Computed values

## amorphous HfF4, ligand transfer F* + SiCl3(CH3) → Cl* + SiFCl2(CH3), which hands Cl to a top Hf atom (originally bonded to 6 F), 1.39 nm² cell
ωB97M-V//r²SCAN+rVV10 results
remark: r2SCAN+rVV10 missed its lab check on barriers; one site of one small amorphous model
E_a from the adsorbed state: 0.62 eV
transition-state energy vs. reactants at infinite separation: -0.01 eV
E_a,rev (from the adsorbed products): 0.94 eV
overall energy barrier, desorption included (largest energy rise from any state to any later state): 0.62 eV

## hexagonal Ta2AlC (space group P63/mmc, no. 194), Si_Ta
RPBE on r²SCAN geometries results
remark: not checked against measurements
defect formation energy of dissolved Si, chemical potentials fixed by bulk Si and bulk Ta: 3.62 eV